Calculated properties

Ti4Ir2Co4NiPtAl4 (space group I-42m), +2% uniaxial strain along [001]; BEEF-vdW; density of states within about 0.4 eV of the Fermi energy: 0.578 states/eV per atom; spin polarisation near the Fermi level: 25.12 %; maximum local spin moment: 0.999 μ_B
trigonal AlInBaF6 (space group P312); PET-MAD-S 1.6 (machine-learned potential) (remark: without LO-TO splitting); highest-frequency Γ mode without LO–TO splitting: 545 cm^-1
orthorhombic NiPd2Co3 (space group Imma); r2SCAN+rVV10; density of states within about 0.4 eV of the Fermi energy: 0.799 states/eV per atom; spin polarisation near the Fermi level: -65.98 %; maximum local spin moment: 2.139 μ_B
orthorhombic Ni3PtSi4 (space group Cmc21); PBEsol; density of states within about 0.4 eV of the Fermi energy: 0.285 states/eV per atom
tetragonal Au2NpGe2 (space group I4/mmm), uniaxial [100] strain of +0.75%; PBEsol (remark: not the ground state; doubtful); density of states within about 0.2 eV of the Fermi energy: 1.767 states/eV per atom
cubic HfSb (space group P213); rev-vdW-DF2; density of states within about 0.2 eV of the Fermi energy: 0.380 states/eV per atom
MgMn2Rh3 (space group P4/mmm); PET-OMat-S (machine-learned potential); lowest zone-center optical phonon frequency (negative if imaginary): 103.3 cm^-1
orthorhombic Sc3InN4 (space group Imm2), at the lattice parameters of GaSc3N4; r2SCAN; mean nearest-neighbour distance: 2.087 Å; ⟨d⟩ from the In site to its 3 NNs: 2.113 Å
monoclinic MgPb5Se6 (space group C2/m); EV93 (remark: doubtful); hole conductivity effective mass (directional harmonic mean): 0.360 m_0
double perovskite strontium aluminum tantalate (space group Fm-3m); PBEsol; threshold energy for strong absorption (10 per micrometer): 4.361 eV; R(589 nm): 14.87 %; refractive index at 589 nm: 2.255; extinction coefficient k at 589 nm: 0.000; refractive index at 193 nm: 1.999
rhombohedral GaBPAs (space group R3m), biaxially strained by +1.2% in the (0001) plane; r2SCAN; lowest zone-center optical phonon frequency (negative if imaginary): 109.2 cm^-1
alpha-PbO (space group P4/nmm), +4.5% shear strain between [100] and [001]; SG4; hole conductivity effective mass (directional harmonic mean): 2.516 m_0
Sn2NiF6 (space group P-3), spins alternating (10-10) planes; HSE06; magnetization M: 0.00 μB per atom
C22H12S4 (space group P-1), at 2 GPa; HSE06+D3; calculated energy band gap: 2.17 eV
tetragonal AlCuOTe (space group P4/nmm); r2SCAN; volume per atom: 15.5 Å3/atom
rhombohedral Ti2GeN (space group R-3m); HSE06; volume per atom: 12.8 Å3/atom